The (010) surface of ScTiGe4 (Amm2) (3.7 Å film) was studied in r2SCAN meta-GGA, where its electron work function equals 4.58 eV.
Within r2SCAN meta-GGA, a (110)-oriented tetragonal ordered ScSe0.8S0.2 surface (I4/m) (12.0 Å film) is found to have an electron work function of 2.95 eV.
Within DFT (PBEsol), Mo_Ta (site 1 of 2) in hexagonal ordered Ta0.375Nb0.625N (P-6m2) (11.1% Mo) is found to have a density of states N(E) averaged over approximately EF ± 0.4 eV of 0.193 states/eV per atom.
a (110)-oriented tetragonal Ni3PtFe2Mn4 surface (P4mm) (6.0 Å film) was studied in DFT (PBEsol) (remark: doubtful), where its average distance from each atom to its closest neighbor equals 2.373 Å, its distance between the top and bottom atomic planes of the slab equals 4.353 Å and its shortest interatomic distance equals 2.256 Å.
Within WC, the (010) surface of Sc5Bi (Cmmm) (7.0 Å film) (remark: doubtful: it includes the strain energy of another functional's geometry) is found to have a surface energy σ of 1.66 J m-2.
a (001)-oriented monoclinic NiSiO3 surface (C2/c) (7.3 Å film) was studied in HSE06 hybrid DFT, where its net spin moment equals 0.40 μ_B/atom.
Within HSE06 hybrid DFT, a (010)-oriented monoclinic GaZnFe4 surface (C2/m) (6.0 Å film) is found to have a density of states N(E) averaged over approximately EF ± 0.2 eV of 0.344 states/eV per atom, an electron spin polarization in an energy window around EF of -12.63 % and a largest local spin magnetic moment μ_spin of 3.113 Bohr magnetons.
A (11-20) film of ScInS2 (about 7 Å thick (on the ordered crystal's own axes)) was studied in HSE06 hybrid DFT, where its conduction band minimum below the vacuum level equals 3.81 eV.
Within mBEEF, Re_Fe (site 1 of 2) in hexagonal FeBaO3 (1 in 6) (remark: doubtful) is found to have a density of states N(E) averaged over approximately EF ± 0.4 eV of 0.206 states/eV per atom, an electron spin polarization in an energy window around EF of -94.66 %, a total spin moment per cell of 19.01 Bohr magnetons and a largest local spin magnetic moment μ_spin of 3.978 Bohr magnetons.
a (11-20)-oriented trigonal GaCu2Ni3 surface (P-3m1) (7.9 Å film) was studied in DFT (PBEsol), where its surface energy σ equals 1.95 J m-2.
hexagonal Al2Sr (P6/mmm) was studied in r2SCAN meta-GGA (remark: doubtful: it includes the strain energy of another functional's geometry), where its heat of formation equals -0.24 eV atom⁻¹.
A 2D form of rhombohedral CrSiTe3 (R-3) (2 layers) was studied in rev-vdW-DF2, where its ionization energy equals 5.18 eV.
Within r2SCAN+rVV10, the (010) surface of CdHgS2 (Pmc21) (7.2 Å film) is found to have an ionization energy of 6.05 eV.
Within MS-B86bl, Ge substituting for In in InAl2As3 (Cc) (1 in 8) (remark: doubtful: it includes the strain energy of another functional's geometry) is found to have a substitutional energy of 1.20 eV.
Within r2SCAN+rVV10, a (110)-oriented cubic GaZnMn2 surface (Fm-3m) (4.1 Å film) (remark: doubtful) is found to have an electron spin polarization in an energy window around EF of -55.05 %.
Within DFT (PBEsol), D019 SnFe3 (P63/mmc) is found to have a density of states N(E) averaged over approximately EF ± 0.4 eV of 0.765 states/eV per atom, an electron spin polarization in an energy window around EF of -23.90 % and a largest local spin magnetic moment μ_spin of 2.239 Bohr magnetons. Measurements on SnFe3 (P63/mmc) find an ordered moment of 2.27 μB (D0_19, for Fe, 77 K).
orthorhombic AlInBP3 (Imm2) was studied in r2SCAN meta-GGA, where its K0 equals 96 GPa.
tetragonal Zn2Rh3Mo (P4/mmm) was studied in DFT (PBEsol), where its K0 equals 226 GPa.
Within r2SCAN meta-GGA, a neutral Y vacancy in YPd6Al (P4/mmm) (32-atom cell, from the pure elements) is found to have an E_form of 5.29 eV.
Within BEEF-vdW, Cr_Nb in tetragonal Mo3Nb2Ti (P4/mmm) (1 in 8) is found to have a substitutional energy of 0.57 eV.
Within DFT (PBEsol), Mn_Ru (site 6 of 6) in trigonal Co3IrRu3 (P3m1) (16.7% Mn) is found to have an a of 2.625 Å, a c of 28.49 Å, an average distance from the impurity site to the 12 nearest atoms of 2.537 Å and a relative change in mean atomic volume of -1.714 %.
Within BEEF-vdW, Se_Zn in wurtzite ZnO (1 in 18) is found to have a substitutional energy of 4.46 eV.
In2CrO6 (I-42m) was studied in DD-r2SCANH, where its median of the energy distribution of optical transitions equals 7.302 eV.
Within DFT-LDA, a (101)-oriented tetragonal Sn4SbAs2 surface (I-42m) (5.2 Å film) is found to have an electron work function of 4.55 eV.
Within r2SCAN+SOC, Mg_Ga⁰ in tetragonal AlGa2LaMg (I-4m2) (25-atom cell, from the pure elements) (remark: doubtful: it includes the strain energy of another functional's geometry) is found to have an E_form of 1.14 eV.
Bi_Sn⁰ in cubic BiSnCu (F-43m) (24-atom cell, from the pure elements) was studied in PET-OMAD-S (machine-learned potential), where its E_form equals 0.19 eV.
Mo_Ti (site 3 of 4) in monoclinic VNb3Ti4N8 (Cm) (1 in 12) was studied in MS0, where its density of states N(E) averaged over approximately EF ± 0.4 eV equals 0.410 states/eV per atom.
Within r2SCAN meta-GGA, Co2SnGe (P21/c) (remark: without LO-TO splitting) is found to have a highest-frequency Γ mode without LO–TO splitting of 310 cm^-1.
Within r2SCAN meta-GGA, orthorhombic ordered TiTa0.5Nb1.5Mo5 (Pmmm) is found to have a density of 9.725 g/cm3, an average distance from each atom to its closest neighbor of 2.758 Å, an a of 6.369 Å, a unit-cell edge length b of 6.371 Å, a c of 6.375 Å and an average distance d_avg from Ta to the 8 nearest atoms of 2.761 Å.
tetragonal ordered Al2Sn0.5Si0.5Te (I-4) was studied in SevenNet-0 (machine-learned potential), where its modulus of rigidity (Hill average) equals 15.18 GPa, its Young's modulus (Voigt–Reuss–Hill average) equals 40.99 GPa, its maximum zone-centre phonon frequency ω_max of the modelled cell equals 369.4 cm^-1, its formation energy referenced to the I-42d phases of Al2SiTe and Al2SnTe equals -1.075 meV per atom, its Poisson's ratio from the Hill-averaged bulk and shear moduli equals 0.351 and its longitudinal sound velocity vl (polycrystalline) equals 4.264 km s⁻¹.
Within DFT (PBEsol), Mn_Ni in monoclinic Zr2Ni2Ge3 (P21/m) (1 in 8) is found to have a density of states N(E) averaged over approximately EF ± 0.4 eV of 0.472 states/eV per atom.
tetragonal ZnNi2Sc (P4/mmm) was studied in TM (remark: doubtful), where its average vF equals 4.266 10⁵ m/s.